First-principles data

Compound, Space group, Method, Result
Na3MnH8, "I-42m, no. 121", DFT (r2SCAN), in-plane (ab) electron effective mass 1.2 mₑ; effective mass of electrons along the crystallographic c axis 1.1 mₑ
Bi5Nb2O12, C2/m, DFT (r2SCAN), effective mass of electrons along the crystallographic b axis 3.5 mₑ; effective mass of electrons along the crystallographic c axis 6.5 mₑ
Zn2VIO7, "Pc, no. 7", DFT (r2SCAN), electron effective mass along a direction 11° from [101] 2.2 mₑ; effective mass of electrons along the crystallographic b axis 2.9 mₑ; electron effective mass along a direction 9° from [10−1] 3.1 mₑ
FeThCl6, "C2/c, no. 15", r2SCAN+U+rVV10, electron effective mass along [100] 13 mₑ
C5H13ClN2O2S, "P2_1/m, no. 11", r2SCAN+rVV10, electron effective mass at 5° from the c axis 0.78 mₑ; effective mass of electrons along the crystallographic b axis 0.98 mₑ; CB effective mass m_e* at 5° from the a* direction 2.0 mₑ
NaCuHfS3, "Cmcm, no. 63", DFT (r2SCAN), electron effective mass along [100] 0.26 mₑ; effective mass of electrons along the crystallographic b axis 2.7 mₑ; effective mass of electrons along the crystallographic c axis 3.3 mₑ
ZnBrCl, Cmc21, r2SCAN+rVV10, electron effective mass along [100] 0.30 mₑ; effective mass of electrons along the crystallographic b axis 0.39 mₑ; effective mass of electrons along the crystallographic c axis 0.40 mₑ
Rb5AsS4F2, "Amm2, no. 38", r2SCAN+rVV10, electron effective mass along [100] 0.70 mₑ; effective mass of electrons along the crystallographic b axis 1.2 mₑ; effective mass of electrons along the crystallographic c axis 1.8 mₑ
Rb4V3F10, I4/mmm, r2SCAN+U, in-plane (ab) electron effective mass 0.54 mₑ; effective mass of electrons along the crystallographic c axis 1.2 mₑ
HgPuBr6, C2/m, r2SCAN+rVV10, electron effective mass along a direction 5° from [10−1] 3.1 mₑ; electron effective mass along a direction 5° from [101] 5.8 mₑ
LiInZrBr6, "P-31c, no. 163", r2SCAN+rVV10, in-plane (ab) electron effective mass 1.5 mₑ; effective mass of electrons along the crystallographic c axis 1.0 mₑ
InCrF3, "P-1, no. 2", r2SCAN+U+rVV10, electron effective mass along a direction 27° from [11−1] 0.70 mₑ; electron effective mass along a direction 7° from [1−1−1] 1.5 mₑ; electron effective mass along a direction 23° from [1−11] 4.3 mₑ
C18H6F18N2, "P-1, no. 2", r2SCAN+rVV10, electron effective mass at 2° from the a axis 1.7 mₑ; effective mass of electrons along the crystallographic b axis 5.0 mₑ
SrSc2S4, "Cmcm, no. 63", DFT (r2SCAN), electron effective mass along [100] 0.35 mₑ; effective mass of electrons along the crystallographic b axis 0.76 mₑ; effective mass of electrons along the crystallographic c axis 1.4 mₑ
TlNiVBr6, "C2, no. 5", r2SCAN+U+rVV10, CB effective mass m_e* at 2° from the a* direction 6.5 mₑ; effective mass of electrons along the crystallographic b axis 48 mₑ
FeGa2Se4, "P-42m, no. 111", DFT (r2SCAN), in-plane (ab) electron effective mass 0.54 mₑ; effective mass of electrons along the crystallographic c axis 0.37 mₑ
MnCrCl6, "C2, no. 5", r2SCAN+U+rVV10, effective mass of electrons at an angle of 11° to the normal of the ab plane 9.3 mₑ; effective mass of electrons along the crystallographic b axis 9.6 mₑ
SnSO4, "Pnma, no. 62", r2SCAN+rVV10, electron effective mass along [100] 0.66 mₑ; effective mass of electrons along the crystallographic b axis 1.1 mₑ; effective mass of electrons along the crystallographic c axis 1.1 mₑ
FePO4·2H2O, P21/c, r2SCAN+U, electron effective mass along [100] 5.8 mₑ
C16H16CuN4O8, "P-1, no. 2", r2SCAN+rVV10, effective mass of electrons along the crystallographic c axis 22 mₑ
LiAlOS, "Pmc2_1, no. 26", DFT (r2SCAN), effective mass of electrons along the crystallographic c axis 0.40 mₑ; electron effective mass along [100] 0.41 mₑ; effective mass of electrons along the crystallographic b axis 0.43 mₑ
CmCl5, "P-1, no. 2", r2SCAN+rVV10, electron effective mass along a direction 10° from [1−11] 2.5 mₑ; electron effective mass at 27° from the a axis 14 mₑ
Cu2(SO4)3, "R-3, no. 148", DFT (r2SCAN), in-plane (ab) electron effective mass 5.9 mₑ; effective mass of electrons along the crystallographic c axis 18 mₑ
C15H14BrCuN3O2, "P-1, no. 2", r2SCAN+rVV10, effective mass of electrons along the crystallographic c axis 36 mₑ